Calculated properties

According to MACE-MPA-0 (machine-learned potential), ZrHfCSb [P-3m1, No. 164] (remark: without LO-TO splitting) has a top optical phonon of 455 cm-1.
According to DFT-HSE06, intermetallic Fe2CoNi3 [P-3m1, No. 164] (remark: doubtful: the cells may be in different spin or electronic states, so their differences needn't come from the stated change) has a density of states within about 0.2 eV of the Fermi level of 0.499 states/eV per atom, a spin polarisation near the Fermi level of -60.87 % and a largest spin moment on one atom of 3.099 μB.
According to DFT-PBEsol, LiFe2P2 (lithium iron phosphide) [Fmmm, No. 69] has a density of states within about 0.4 eV of the Fermi level of 0.633 states/eV per atom.
According to DFT-HSE06, Sc replacing Y in intermetallic SrY2Sn9 [P4/mmm, No. 123] (1 of 4 replaced) (remark: doubtful: it includes the strain energy of another functional's geometry) has a substitution energy of 0.76 eV.
According to HISS, ZrFe4Ge2 (zirconium iron germanide) [P42/mnm, No. 136] has a calculated band gap of 0.00 eV.
At the PBEsol+SOC level, UBiTe (uranium bismuth telluride) [P4/nmm, No. 129] shows a density of states within about 0.2 eV of the Fermi level of 1.793 states/eV per atom, a largest spin moment on one atom of 2.090 μB and a largest orbital moment on one atom, in size of 3.198 μB.
At the DFT-r2SCAN level, the (101) surface of Nb5Mo4Fe [P4/mmm] (9.3 Å film) (remark: doubtful) shows a work function of 3.48 eV.
According to sX-LDA, an ultrathin sheet of MoSTe [Pmmn, No. 59] (1-layer slab) has an electron affinity of 4.11 eV.